Calculated properties

Task: estimate the PET-OMat-S (machine-learned potential) result for MnPtNi2 (space group P4/mmm).
Answer: volume 13 Å³/atom

Task: estimate the DFT-PBEsol result for rock salt GaTe (+0.75% uniaxial deformation along [001]).
Answer: density of states within about 0.2 eV of the Fermi level 0.391 states/eV per atom, mean Fermi velocity 11.63 10⁵ m/s, energy relative to the unstrained cell 0.206 meV/atom and uniaxial stress, positive in tension 0.498 GPa

Q: What does r2SCAN+rVV10 give for Mg2PbCdO4 (space group No. 25)?
A: The mean electron effective mass is 0.48 m_e.

Q: What does PET-OMat-S (machine-learned potential) give for NiRu2W3 (space group No. 123)?
A: The formation energy is 0.1 eV/atom.

Task: estimate the rev-vdW-DF2 result for ScTe3 (space group Cmcm).
Answer: lattice constant a 4.259 Å, lattice constant b 24.69 Å, lattice constant c 4.264 Å, density 6.338 g/cm³ and mean distance to the nearest neighbour 3.007 Å

Task: estimate the WC result for VMg3O4 (space group No. 65).
Answer: net magnetic moment 0.0 μB/atom

Q: What does DFT-r2SCAN give for BiSbO2Se (space group No. 65) (-1.5% (001) biaxial strain)?
A: The longest distance from Bi to its first shell of neighbours is 2.354 Å and the strain normal to the (001) plane is 0.779 %.

Q: What does HSEsol give for Mg2Ge2BiSb3 (space group C2)?
A: The theoretical smallest direct gap is 0.547 eV.

Q: What does DFT (LDA) give for CuNiY (space group No. 51)?
A: The formation energy is -0.3 eV/atom.

Q: What does DFT-HSE06 give for Pt2BaB2 (space group No. 139)?
A: The theoretical band gap is 0.0 eV.

Q: What does PET-OMat-S+D3(BJ) (machine-learned potential) give for NaBe2Zn2P3 (space group R-3m) (R-3m order with 100% unlike pairs)?
A: The volume is 16 Å³/atom.

Q: What does PET-OMat-S (machine-learned potential) give for CoNi5Cu4 (space group P4/mmm)?
A: The formation energy is 0.0 eV/atom.